Computed values

Task: estimate the optB88-vdW result for Ge substituting for Al in Ti6Al2N in P-3m1 (1 in 6).
Answer: average DOS within approximately ±0.4 eV of the Fermi level 1.020 states/eV per atom

Q: What does r²SCAN give for orthorhombic LaPdSn in Pnma?
A: The formation energy per atom is -1.0 eV atom⁻¹.

Q: What does PBEsol+DMFT give for a neutral Tl vacancy in a sheet of RuTlOCl4 (28-atom cell)?
A: The max. long-lived d moment (PM state) is 0.209 μ_B and the instantaneous d-shell moment (maximum over sites) is 1.611 μ_B.

Q: What does LDA give for Sn2SiGeO8 in I-4m2?
A: The V/N is 11 A^3/atom.

Q: What does r²SCAN give for a neutral missing Cl atom (next to 2 Cl) in monoclinic Rb2AgCl7 in C2/m (40-atom cell)?
A: The average nearest-neighbor outward relaxation at the defect site is -0.263 Å and the maximum host-atom displacement is 0.415 Å.

Q: What does MS1 give for the (101) surface of Cs3Au2Br in P4/mmm (8.0 Å film)?
A: The electron affinity is 1.4 eV.

Q: What does HSE06 give for tetragonal Ti4IrRh in P4/mmm?
A: The calculated VBM–CBM gap is 0.0 eV.

Q: What does PBEsol+DMFT give for V4GeSe8 in F-43m?
A: The max. long-lived d moment (PM state) is 1.519 μ_B and the instantaneous d-shell moment (maximum over sites) is 2.278 μ_B.